{"compound": "Bi2Sb2S3Te3", "space_group": "Cm, No. 8", "system": "2D sheet, 1 layer", "method": "PET-OMat-S+D3(BJ) (machine-learned potential)", "E_f [eV/atom]": -0.21}